Computed values

adsorbate-free β-Si₃N₄(0001), etch step NF3(g) → 3 F (each on 1 Si) + N (on 1 N), with the surface's Si-N parted, and Si-N and Si-N formed (NF3 breaking its N-F bond), 1.50 nm² slab model by r²SCAN+rVV10 (remark: the surface is metastable, as it has a lower form; charges from the smooth valence density) => total QTAIM charge of the gas-derived atoms with the reaction products adsorbed -2.24 e
bare GaP(110) slab, etch step *GaBr2 + Br2(g) → *GaBr2-Br + Br (on 1 P), where Br is shared with Ga (Br2 splitting its Br-Br bond; once the site has reacted with 2 Br2), 1.25 nm² slab model by r²SCAN+rVV10 (remark: charges from the smooth valence density) => total QTAIM charge of the gas-derived atoms with the reaction products adsorbed -0.85 e
α-cristobalite SiO₂(101) with 4.9 NH₂ per 100 Å², etch step (*O)3Si(NH2) + HF(g) → (*O)2SiF(NH2) + *OH (HF breaking the Si-O back bond), 1.63 nm² slab model by r²SCAN+rVV10 (remark: the surface is metastable, as it has a lower form; charges from the smooth valence density) => total QTAIM charge of the gas-derived atoms with the reaction products adsorbed -0.17 e